* PtPdSi2 (Pmc21), (010) surface, 18.0 Å film: DFT-PBE (remark: doubtful: it includes the strain energy of another functional's geometry) surface energy 1.97 J/m²
* rock salt LuS (Fm-3m), (001) surface plane, 10.6 Å film: DFT-PBEsol surface energy 0.73 J/m²
* rock salt ZrC (Fm-3m), (001) surface plane, 4.7 Å film: PET-MAD-S 1.6 (machine-learned potential) surface energy 1.87 J/m² [experiment: ZrC (Fm-3m): mean surface energy = 0.9 J/m²]
* FePt2Ni2 (R-3m), (10-11) surface plane, 6.9 Å film: DFT-PBEsol surface energy 2.33 J/m²
* WP2 (Cmc21), (010) surface, 11.1 Å film: DFT (LDA) surface energy 1.82 J/m²
* β-InGaO3, (100) surface plane, 19.4 Å film: MACE-MPA-0 (machine-learned potential) surface energy 0.40 J/m²
* Pt3Au2Cu (C2/m), (100) surface, 12.9 Å film: EAM (force field) surface energy 1.88 J/m²
* Sc3RuC4 (Immm), (100) surface plane, 6.6 Å film: MACE-MPA-0 (machine-learned potential) surface energy 1.63 J/m²
* Sr2TiSnO6 (I4/m), (100) surface plane, 8.5 Å film: DFT-r2SCAN surface energy 1.27 J/m²
* ZrNi4As2 (P42/mnm), (001) surface, 9.3 Å film: DFT-PBEsol surface energy 1.89 J/m²
* PdNiGeSi (Pmc21), (010) surface plane, 5.9 Å film: SevenNet-0 (machine-learned potential) surface energy 1.42 J/m²
* CaInAlO4 (R3m), (11-20) surface plane, 6.8 Å film: DFT-PBE (remark: doubtful: it includes the strain energy of another functional's geometry) surface energy 0.53 J/m²
* LiPdAgIn (F-43m), (110) surface plane, 9.0 Å film: DFT-PBE (remark: doubtful: it includes the strain energy of another functional's geometry) surface energy 0.87 J/m²
* L12 Au3Ag (Pm-3m), (111) surface, 9.4 Å film: AM05 (remark: doubtful: it includes the strain energy of another functional's geometry) surface energy 1.15 J/m²
* wurtzite BP, (10-10) surface plane, 11.0 Å film: DFT-PBE (remark: doubtful: it includes the strain energy of another functional's geometry) surface energy 1.52 J/m²
* Mg4CdO5 (Immm), (010) surface plane, 4.4 Å film: PET-OMat-S (machine-learned potential) surface energy 0.69 J/m²
* Ag3Pd (Pm-3m), (111) surface plane, 11.8 Å film: MACE-MPA-0 (machine-learned potential) surface energy 0.84 J/m²
* η-AuSn4 (Ccce), (001) surface plane, 13.1 Å film: DFT-PBE surface energy 0.45 J/m²
* Ni2GeSi (Pmc21), (010) surface plane, 11.5 Å film: DFT-PBEsol (remark: doubtful: it includes the strain energy of another functional's geometry) surface energy 2.37 J/m²
* WGeSi (I4mm), (110) surface plane, 9.2 Å film: DFT-PBE (remark: doubtful: it includes the strain energy of another functional's geometry) surface energy 1.92 J/m²
* MgAg2 (C2/m), (110) surface plane, 8.9 Å film: PET-OMat-S (machine-learned potential) surface energy 0.86 J/m²
* Zn2SiO4 (Pbam), (010) surface plane, 14.0 Å film: DFT-PBEsol surface energy 0.99 J/m²
* CaB6 (Pm-3m), (110) surface plane, 8.8 Å film: DFT-r2SCAN surface energy 3.14 J/m²
* chalcopyrite MgSiN2, (110) surface plane, 6.5 Å film: MACE-MPA-0 (machine-learned potential) surface energy 2.22 J/m²
* TiGeSi (F222), (110) surface plane, 4.3 Å film: PET-OMAD-S (machine-learned potential) surface energy 1.97 J/m²
* TiCrN2 (P4/mmm), (110) surface, 6.2 Å film: DFT-PBEsol surface energy 1.40 J/m²
* CsSc3Au2Te6 (C2/m), (110) surface plane, 4.0 Å film: PET-OMat-S (machine-learned potential) surface energy 0.29 J/m²
* SiC (R-3m), (11-20) surface, 7.7 Å film: rev-vdW-DF2 (remark: doubtful: it includes the strain energy of another functional's geometry) surface energy 2.75 J/m² [experiment: SiC (hexagonal, P63mc): mean surface energy = 3 J/m²]
* InGaAlN3 (P21), (001) surface, 4.9 Å film: DFT (LDA) surface energy 2.27 J/m²
* Ni3Sn4 (C2/m), (001) surface plane, 10.0 Å film: DFT-PBEsol surface energy 1.08 J/m²
* zinc blende GaN (F-43m), (110) surface plane, 11.1 Å film: PBEsol+D3(BJ) (remark: doubtful: it includes the strain energy of another functional's geometry) surface energy 2.48 J/m²
* AgAu (P4/mmm), (101) surface, 11.7 Å film: PET-OMAD-S (machine-learned potential) surface energy 0.99 J/m²